Computed values

crystal  symmetry  method  isochoric specific heat at 298 K [J/(g K)]
cesium terbium cadmium selenide (CsTbCdSe3)  #63  r²SCAN+rVV10  0.227
strontium metatantalate  #12  r²SCAN  0.313
ZrGeF6  P2/c  r²SCAN+rVV10  0.609
barium nickel fluoride (Ba2Ni3F10)  #12  r²SCAN+U  0.509
dysprosium orthovanadate  #88  r²SCAN  0.398
Co2TeO3  #15  r²SCAN+U  0.419
magnesium phosphide (MgP2)  #64  r²SCAN  0.753
Cs4Cu3F10  C2  r²SCAN  0.421
Sr-Mg-Bi compound SrMg5Bi4  #164  r²SCAN+rVV10  0.228
BaAu2SiSe4  #23  r²SCAN+rVV10  0.214
CuInF6  R-3  r²SCAN  0.567
6R-lead diiodide  -  r²SCAN+rVV10  0.161